crystal  space group  case  method  remark  common logarithm of the vacancy content per matrix atom that puts half of the C in C–vacancy complexes at 100 °C  common logarithm of the vacancy content per matrix atom that puts half of the C in C–vacancy complexes at 400 °C  common logarithm of the vacancy content per matrix atom that puts half of the C in C–vacancy complexes at 800 °C
TiN  Fm-3m  C trapped at a vacancy of N  DFT-r2SCAN  not checked against measurements  -95.5  -52.6  -32.7